Calculated properties

Compound	Space group	System	Theory	Remark	Result
RbBe2BO3F2	R32	neutral B vacancy, 36-atom cell	r2SCAN	-	M_tot per cell 3 μ_B; maximum local spin moment 0.698 μ_B
InGaSe2	-	neutral Ga vacancy in a sheet, 48-atom cell	PBEsol	-	M_tot per cell 0.994 μ_B; maximum local spin moment 0.075 μ_B
tetragonal niobium oxide trichloride	P-421m	N_{O} center, 25% N substitution	LDA	-	M_tot per cell 1 μ_B; maximum local spin moment 0.300 μ_B
rhombohedral rubidium potassium hydride RbKH2	R-3m	Ba_{K} center, 1-in-7 replacement	LDA	doubtful	M_tot per cell 0.333 μ_B; maximum local spin moment 0.019 μ_B
rhombohedral indium aluminum sulfide InAlS3	R3c	Ge_{In} center, 1-in-6 replacement	PBE	doubtful	M_tot per cell 0.245 μ_B; maximum local spin moment 0.046 μ_B
monoclinic magnesium cadmium zinc oxide Mg2CdZnO4	C2/m	N_{O} center (next to 1 Cd, 3 Mg and 2 Zn), 25% N substitution	PBE	doubtful: the moment doesn't fit the electron count, so bands are partly filled on this k-mesh	M_tot per cell 0.750 μ_B; maximum local spin moment 0.180 μ_B
rhombohedral Al2SeS	R3m	Br_{S} center (site 1 of 2), 1-in-8 replacement	PBE+D3(BJ)	doubtful: the moment doesn't fit the electron count, so bands are partly filled on this k-mesh	M_tot per cell 0.875 μ_B; maximum local spin moment 0.047 μ_B
trigonal beryllium cadmium mercury selenide BeCdHgSe3	P3m1	Au_{Hg} center, 1-in-4 replacement	r2SCAN+D3(BJ)	doubtful: the moment doesn't fit the electron count, so bands are partly filled on this k-mesh	M_tot per cell 0.665 μ_B; maximum local spin moment 0.117 μ_B
InGaP2	P3m1	neutral P vacancy (next to 3 Ga and 1 In), 36-atom cell	PBEsol	doubtful	M_tot per cell 0.246 μ_B; maximum local spin moment 0.022 μ_B
ilmenite-type lithium metaarsenate	-	Ge_{As} center, 1-in-8 replacement	RPBE+D3	-	M_tot per cell 1 μ_B; maximum local spin moment 0.059 μ_B
trigonal AlBNP	P3m1	neutral V_{B} center, periodic cell with 36 atoms	PBE0	doubtful	M_tot per cell 0.500 μ_B; maximum local spin moment 0.055 μ_B
trigonal Zn4GeSiO8	P3m1	N_{O} center (site 3 of 4), 1-in-16 replacement	PBE	-	M_tot per cell 1 μ_B; maximum local spin moment 0.440 μ_B
rhombohedral thallium bismuth disulfide	R-3m	neutral Bi_{Tl} center, 28-atom supercell at +1.5% (0001) epitaxial strain	r2SCAN	doubtful	M_tot per cell 0.138 μ_B; maximum local spin moment 0.045 μ_B
germanium(II) selenide	-	As_{Se} center in a sheet, in-plane biaxial strain ε = -1%, substitution fraction 1/16	PBE+D3(BJ)	-	M_tot per cell 1 μ_B; maximum local spin moment 0.512 μ_B
rhombohedral lead aluminum tin oxide PbAl2SnO6	R3	neutral V_{Al} center (site 2 of 2), periodic cell with 40 atoms	r2SCAN	-	M_tot per cell 1 μ_B; maximum local spin moment 0.080 μ_B
monoclinic Li2MnO3	-	neutral Mn_{Li} center (site 2 of 3), periodic cell with 36 atoms	r2SCAN	-	M_tot per cell 4.013 μ_B; maximum local spin moment 3.840 μ_B
monoclinic In2GeSiO7	Cm	Mg_{In} center, 16.7% Mg substitution	optB88-vdW	-	M_tot per cell 1 μ_B; maximum local spin moment 0.274 μ_B
GeSi11	Cm	neutral Si vacancy (site 1 of 11), 36-atom cell	PBEsol	doubtful	M_tot per cell 0.001 μ_B
tetragonal manganese(IV) oxide	P42nm	neutral V_{Mn} center, periodic cell with 36 atoms	PBE	doubtful	M_tot per cell 0.123 μ_B; maximum local spin moment 2.467 μ_B
orthorhombic strontium lead titanium oxide SrPbTi2O6	Pmm2	neutral V_{O} center (site 1 of 4), periodic cell with 40 atoms	r2SCAN+rVV10	doubtful	M_tot per cell 0.222 μ_B; maximum local spin moment 0.033 μ_B
monoclinic scandium aluminum nitride ScAl5N6	Cm	C_{N} center (site 5 of 6), 1-in-18 replacement	RPBE	-	M_tot per cell 1 μ_B; maximum local spin moment 0.399 μ_B
tetragonal hafnium zirconium titanium oxide HfZr2TiO8	I-4	neutral V_{Hf} center, periodic cell with 48 atoms	PBE	-	M_tot per cell 4.002 μ_B; maximum local spin moment 0.591 μ_B
MgZn3O4	Pm	neutral Zn vacancy (site 1 of 3), 32-atom cell	PBEsol+D3(BJ)	-	M_tot per cell 2 μ_B; maximum local spin moment 0.317 μ_B
perovskite barium metastannate	-	vanadium incorporated on the Sn sublattice, 25% V substitution	PBE	-	M_tot per cell 1 μ_B; maximum local spin moment 1.102 μ_B